Calculated properties

1. second intermediate in the aqueous cleavage of the Si-N bond of Si(NHSiH3)(NH2)2-NHSiH3 (a cluster model of silicon nitride) by F⁻ with NH4⁺, 3 further explicit waters, etchant at 1 mol/L, its parts already together, associative path; at this point: adduct: ωB97M-V/SMD//B3LYP-D4 Si-N WBO (bond to leaving group) 0.39, IAO atomic charge at the Si centre 1.76 e, IAO partial charge of the leaving nitrogen atom -0.95 e, Wiberg bond index (WBI) for the new Si-F bond 0.47
2. [Hg(C2H7NO)(OH)]⁺ dissolved in water, distorted T-shaped, singlet, ligand bound by 1 alcohol OH and 1 amine N, protonated at coordinated alcohol O; ligand, in any protonation state: ethanolamine: ωB97M-V/SMD//B3LYP-D4 with no outer waters highest occupied MO energy -10.786 eV, LUMO energy (may be a diffuse state) 0.273 eV, ΔG_solv (implicit solvent) -321.0 kJ/mol, total dipole moment (COM origin) 10.66 D
3. Si(100)-(2×1), with one NH2 and one H on each dimer, and every NH2 on the same side of the row, F atom (in F4S, which has no bond to the surface; bonded to S; one of 2 alike) of reacted SF6 (split into F4S (with no bond to the surface) and 2 × F (on Si)), coverage 0.85 per nm²: r2SCAN on r2SCAN+rVV10 geometries (remark: other products may be lower; less sure, as electrons probably drifted into a level that the hole pulls down) Bader charge on F in the core-hole state, including the charge of the hole 0.05 e, adsorbate Bader electron gain in the core-hole state (overstates charge transfer) 0.29
4. 4-atom Sb cluster on bare β-Si3N4(0001), unreacted with the surface: r2SCAN+rVV10 (remark: this method missed its lab check; the surface is metastable, as it has a lower form; the flat form isn't level) E(heaped or upright) − E(flat-lying) -1.82 eV
5. single H adatom on the bare wurtzite ZnO(10-10) surface: rev-vdW-DF2 (remark: the same calculation in r2SCAN+rVV10 missed its lab check on barriers) lowest hopping diffusion barrier 1.058 eV, hopping barrier in the direction with the second-lowest diffusion barrier 1.925 eV
6. SiH3Cl* → SiH2Cl* + H* on Co/Si-terminated CoSi(100) with 3.2 Me-amd per nm², 1.56 nm² cell, Me-amd: N,N'-dimethylacetamidinate: RPBE//rev-vdW-DF2 (remark: the layer has a lower arrangement that the search missed; the surface itself rearranges; the layer rearranges into a higher form than its reference, and a lower one may exist) saddle-point energy with respect to the gaseous reactant 1.06 eV
7. amorphous In-Ga-Zn oxide (In:Ga:Zn = 1:3:6), In atom (neighbours O at 2.05, 2.08, 2.16, 2.22 and 2.22 Å; nearest metal Zn at 2.97 Å; 2.37 Å from the defect) at an O vacancy (charge +2; the missing O was bonded to 1 In and 3 Zn; nearest metals Zn at 2.2 Å, Zn at 2.2 Å, Zn at 2.3 Å, In at 2.4 Å and Zn at 3.0 Å): r2SCAN ΔSCF (remark: not checked against measurements; a learned potential made the glass; includes a lasting rearrangement of the glass; without the cell's charged background, about 0.2 eV higher per unit of positive charge) In 3d binding energy relative to the average for indium in the defect-free film 0.16 eV
8. a-InGaO (In:Ga = 1:2), Ga atom (bonded to 5 O; 3.37 Å from the defect) at interstitial H (charge +1; as a hydroxyl; nearest metals Ga at 2.3 Å, In at 2.7 Å, Ga at 3.1 Å, In at 3.3 Å and Ga at 3.3 Å): r2SCAN (remark: not checked against measurements; a learned potential made the glass; without the cell's charged background, about 0.2 eV higher per unit of positive charge; with the core hole its sign may differ) Ga 1s BE shift (initial state only) vs. mean Ga BE of the defect-free film 0.09 eV, ΔEB(Ga 1s, initial state) with respect to the same site in the defect-free cell 0.06 eV
9. free-standing ZrO2 slab (parent phase: polar orthorhombic Pca21, orientation: (001), cation layers: 6), polar axis c, 1×2 cell, with 2 × (OH⁻ added on the positive face and H⁺ added on the negative face), doped with 2 Y for Zr and 1 O vacancy per 53 Å² cell, dopants in the middle layers: one-shot HSE06 on r2SCAN+rVV10 orbitals and geometries (remark: not checked against measurements; the doped film is only metastable; sensitive to the arrangement of H; the k-mesh can miss a band edge) ionisation energy EI on the P+ side 7.33 eV, ionization energy of the negative polar surface 7.81 eV, EA of the positively polarized surface 2.14 eV, electron affinity of the negative polar surface 2.62 eV, calculated E_gap (counting any surface states) 5.19 eV
10. beta-Ga2O3 [C2/m, #12], (Cl_O + Ca_Ga) complex, in its lowest form at each charge: r2SCAN (remark: the supercell may bias an open shell's anisotropy; not checked against measurements) min eig(Pij), elastic dipole tensor, q = +2, EF − E_VBM = 0 (positive for expansion) 17.1 eV, middle eigenvalue of the elastic dipole tensor, charge state +2, EF at the valence band maximum (positive for lattice expansion) 22.5 eV, highest elastic dipole principal value for the defect with charge +2, Fermi level at the top of the valence band (expansion positive) 26.0 eV
11. CH2NH2* → CH2NH* + H* on Al/Cu-terminated θ-CuAl2(101): RPBE//rev-vdW-DF2 transition-state energy relative to the adsorbed reactant 1.24 eV
12. a-InZnO (In:Zn = 5:1), O atom (bonded to 4 In; 3.09 Å from the defect) at interstitial H (charge -1; as a hydroxyl; nearest metals In at 2.5 Å, In at 2.6 Å, In at 2.6 Å, In at 2.8 Å and In at 2.9 Å): LAK on r2SCAN geometries (remark: such values missed their lab check; a learned potential made the glass; it may ionize in a larger cell; metals trap two of the electrons, and in HSE06 such forms are almost never as stable as charge +1) nuclear quadrupole coupling constant C_Q of ¹⁷O 2.80 MHz
13. α-cristobalite SiO2(101) with a single-silanol density of 4.9 nm⁻², band of the Hf-Cl stretch of Cl bonded to Hf (mixed with the skeletal bend at Ge bonded to four O; the lower in wavenumber of 2 such; one mode per cell) at the reacting site after the step Ge-O-H* + HfCl4 → Ge-O-HfCl3* + HCl (earlier: GeCl4 binds at O-H and loses Cl as HCl, then H2O replaces the grafted group's Cl with OH, releasing HCl (three times)), 1.6 nm² cell: PBEsol (remark: not checked against measurements; the product may have lower forms; less sure, as it couples to atoms that were held; rough, from few k-points) infrared band strength per cell, summed over the two in-plane axes 17 km/mol
14. hydroxylated monoclinic HfO2(001), with 7.6 bridging OH per nm², reaction O-H* + O-Zr(NMe2)3* → (O)2Zr(NMe2)2* + HNMe2 (later ligand exchange; following O-H* + Zr(NMe2)4 → O-Zr(NMe2)3* + HNMe2; the grafted Zr is bonded to two O and one OH of the surface), 1.06 nm² cell: r2SCAN+rVV10 ΔZPE‡ -0.08 eV, zero-point correction to the reaction energy to the separated products 0.02 eV
15. reaction Ni(Me-amd)2(g) + 4 O2(g) → Ni(s) + 4 CO2(g) + 4 HCN(g) + 7 H2(g), Me-amd: N,N'-dimethylacetamidinate: RPBE//rev-vdW-DF2 (remark: this method missed its lab check, putting depositions too far uphill) electronic energy change of the reaction, ΔE -10.10 eV, free energy change of the reaction at 200 °C, 1 bar of each gas -17.89 eV, free energy change of the reaction at 300 °C, 1 bar of each gas -19.19 eV, free energy change of the reaction at 400 °C, 1 bar of each gas -20.50 eV
16. nitrogen vacancy with an added chlorine atom near the interface of Si3N4 deposited on the polar faces of Al0.25Ga0.75N, 1.2 Å into the amorphous Si3N4 from interface 1, the metal face, (0001), of Al0.25Ga0.75N against Si3N4: HSE06 (remark: one site in one model; this method missed its lab check) isotropic 29Si hyperfine parameter at the most spin-polarized atom in charge state +1 -787.8 MHz
17. Mo-on-Mo(321) thermal ALD with a Mo(EtPh)2 dose ahead of each NH3 dose, doses: 10 Pa for 2 s then 100 Pa for 10 s, with 5 s purges, PhEt: ethylbenzene: a mean-field microkinetic model on r2SCAN+rVV10//rev-vdW-DF2 (worse than guessing on published processes) (remark: this model missed its lab check; every site acts as a step edge in the model; the precursor already loosens a ligand as it lands; the model has no sink for the precursor's carbon, so any that stays limits growth; saturation is unsure, as dense layers rebuild the surface; no growth of Mo, with solid C favoured; that may be false, as this functional puts deposition too far uphill) net growth per cycle (GPC) of Mo at 300 °C 0.00 atoms/nm², net growth per cycle (GPC) of Mo at 400 °C 0.00 atoms/nm²
18. ordered Mg0.5Zn0.5O [Pmc21, #26], point defect Si_Mg, an ordered alloy, with the pure elements as reservoirs: rev-vdW-DF2 with HSE06 band edges (remark: not checked against measurements) formation energy with the Fermi level at midgap -1.53 eV, defect charge state q (EF at midgap) 2 e
19. the reaction Hf(N(CH3)2)CpN* → Hf(N(CH3)2)(Cp)* + N* on Hf/N-terminated HfN(100): rev-vdW-DF2 transition-state Hf–N bond length for the bond being broken 2.91 Å, absolute value of the transition-state imaginary frequency, frozen slab 65 cm-1, q_ads(TS), net Bader charge -1.24 e, ΔE_ZPE‡ for the forward reaction -0.05 eV
20. Si–O scission in Si(OH)2F-OH by H2PO4⁻(aq), 3 further explicit waters, etchant at 1 mol/L, associative path: LC-ωPBE-D3(BJ)/SMD//B3LYP-D4 (remark: this method missed its lab check) Δ‡G at 25 °C (greatest increase from the reactants or any preceding local minimum) 27.1 kJ/mol, common logarithm of the transition-state theory (TST) rate per bond per second in 1 molar etchant at 25 °C 8.0
21. Si0.5Ge0.5(100)-(2×1):H, one H per dimer atom, with an added O areal density of 6.5 nm⁻², recoil ejection of O from the surface, kick along the outward normal to the O atom, which has 1 O-Ge and 1 O-Si bonds to the surface and lies 1.23 Å below the highest atom, 1.22 nm² cell at 0 K, one trajectory after a recoil of 11.4 eV: r2SCAN molecular dynamics out-of-plane kinetic energy of the oxygen atom at 4.67 fs 10.26 eV, out-of-plane kinetic energy of the oxygen atom at 9.81 fs 7.53 eV, out-of-plane kinetic energy of the oxygen atom at 14.9 fs 5.12 eV, out-of-plane kinetic energy of the oxygen atom at 22.41 fs 3.06 eV, out-of-plane kinetic energy of the oxygen atom at 31.24 fs 1.86 eV, out-of-plane kinetic energy of the oxygen atom at 44.22 fs 0.82 eV
22. interstitial F at the Si-terminated CoSi2(111) ∥ N-terminated WC-prototype TaN(0001) coincidence interface, one solute atom per 0.86 nm², matched at 7:12 surface cells, rotated by 10.9°, TaN strained by -2.2% and -2.2%: r2SCAN (remark: not checked against measurements; an idealized interface, with no sites tried inside the TaN; a lower structure may exist; the clean interface may be only metastable; the fracture surfaces are metastable; the conductor would break within itself first) free-surface segregation energy from its most stable form, which pushes one Co off its site into an interstice, in bulk CoSi2 (negative if bound) (solute on the CoSi2 fracture surface) -3.18 eV
23. zinc-blende GaSb [F-43m], vacancy on Sb's site, charge +1, no free-carrier scattering, 1e20 defects/cm³: PBEsol (partly with r2SCAN force constants) + T-matrix and Boltzmann transport (remark: the same calculation in r2SCAN missed its lab check on dopants that give free carriers; the defect's scattering is probably a little low; from a small supercell, whose images affect the defect strongly; the host's gap nearly or wholly closes in this functional; a lower structure may have been missed; this charge state may not be the stable one) average phonon-defect scattering rate at 0.5 THz 1.1 ns⁻¹, average phonon-defect scattering rate at 1 THz 73 ns⁻¹, average phonon-defect scattering rate at 1.5 THz 97 ns⁻¹, average phonon-defect scattering rate at 2 THz 110 ns⁻¹, average phonon-defect scattering rate at 3 THz 96 ns⁻¹
24. Al3O3N (amorphous), reaction Al-N + NH3 → Al-NH2 + H-N of one molecule with one Al-N bond, at one 1.91 Å bond picked as typical, with the attacked Al bonded to 1 O and 3 N, and the leaving N to 4 Al at angles of 87°, 113° and 114° to the bond: r2SCAN+rVV10 (remark: a learned potential made the glass; the attacked bond doesn't fully break) calculated HOMO–LUMO gap of the transition-state cell at Γ 3.90 eV, calculated zone-centre energy gap of the cell at the product geometry 3.81 eV